At the DFT (PBEsol) level, barium calcium telluride (Ba2CaTe3) (P-3m1, trigonal) shows an elastic Debye temperature of 192.0 K.
At the DFT (PBEsol) level, CaB2Se4 (Cccm, orthorhombic) shows an elastic Debye temperature of 306.1 K.
According to DFT (PBEsol), In2Ga2PSb3 (Cm, monoclinic) has an elastic Debye temperature of 242.6 K.
According to DFT (PBEsol), rubidium lithium magnesium selenide (RbLiMgSe2) (I-4m2, tetragonal) has an elastic Debye temperature of 221.8 K.
According to DFT (PBEsol), CaLaPTe (R3m) has an elastic Debye temperature of 280.0 K.
According to hybrid DFT (HSE06), ruthenium germanide (RuGe2) (I4/mcm, tetragonal) has an elastic Debye temperature of 416.1 K.
At the DFT (PBEsol) level, MgZn2Se3 (I-4m2) shows an elastic Debye temperature of 257.4 K.
According to DFT (PBEsol), the Ta-Fe-Ir-Al compound TaFeIrAl (F-43m, cubic) has an elastic Debye temperature of 328.8 K.
According to DFT (LDA), strontium mercury fluoride (SrHg3F8) (Pm-3m, cubic) has an elastic Debye temperature of 248.3 K.
According to DFT (PBEsol), lithium lanthanum sulfide (LiLaS2) (I41/amd, tetragonal) has an elastic Debye temperature of 288.1 K.
At the DFT (PBEsol) level, the Sr-Pd-Al compound Sr2PdAl (R3m, rhombohedral) shows an elastic Debye temperature of 134.9 K.
At the DFT (PBEsol) level, sodium beryllium nitride (NaBeN) (Cmce, orthorhombic) shows an elastic Debye temperature of 604.2 K.
At the DFT (PBEsol) level, the Sc-Rh-Pd compound Sc2RhPd (P4/mmm, tetragonal) shows an elastic Debye temperature of 315.4 K.
According to DFT (PBEsol), Cu2GeSTe2 (Imm2, orthorhombic) has an elastic Debye temperature of 236.2 K.
At the DFT (PBEsol) level, Li2SrPbP2 (P-3m1) shows an elastic Debye temperature of 311.2 K.
According to DFT (PBEsol), W3VCN (Imm2, orthorhombic) has an elastic Debye temperature of 512.8 K.
According to PBEsol+U+D4, Zn3Se2Te (P3m1) has an elastic Debye temperature of 252.3 K.
At the HISS level, the La-Hf-Rh compound LaHfRh2 (P4/mmm, tetragonal) shows an elastic Debye temperature of 205.5 K.
According to DFT (PBEsol), the Ag-Cu-In compound AgCu2In (Ama2, orthorhombic) has an elastic Debye temperature of 245.4 K.
According to DFT (r2SCAN), ordered In0.5Al0.5S (C2/c, monoclinic) has an elastic Debye temperature of 200.9 K.
At the DFT (PBEsol) level, BaInGeH (P3m1, trigonal) shows an elastic Debye temperature of 272.2 K.
At the DFT (PBEsol) level, ScSe (P-6m2) shows an elastic Debye temperature of 411.5 K.
At the PET-OMat-S (machine-learned potential) level, CaMg3H4N4 (P2, monoclinic) shows an elastic Debye temperature of 595.6 K.
At the hybrid DFT (HSE06) level, NbSi2C3 (Imm2, orthorhombic) shows an elastic Debye temperature of 672.3 K.
According to DFT (PBEsol), Sc3SeTe2 (Immm, orthorhombic) has an elastic Debye temperature of 289.0 K.
According to hybrid DFT (HSE06), PdAuIn (Imma) has an elastic Debye temperature of 224.8 K.
At the DFT (PBEsol) level, copper bismuth hafnium sulfide (CuBiHfS4) (Imma, orthorhombic) shows an elastic Debye temperature of 268.7 K.
According to DFT (PBEsol), the Ti-In compound Ti3In5 (Pmmm, orthorhombic) has an elastic Debye temperature of 317.8 K.
According to DFT (PBEsol), tantalum zirconium molybdenum phosphide (Ta2ZrMoP4) (Pmm2, orthorhombic) has an elastic Debye temperature of 480.6 K.
According to DFT (PBEsol), In2SnGeTe4 (P2/m) has an elastic Debye temperature of 167.8 K.
According to DFT (PBEsol), hafnium zirconium titanium oxide (Hf2ZrTiO8) (Imm2, orthorhombic) has an elastic Debye temperature of 545.9 K.
According to DFT (PBEsol), the Mo-Rh compound MoRh (P-6m2, hexagonal) has an elastic Debye temperature of 449.2 K.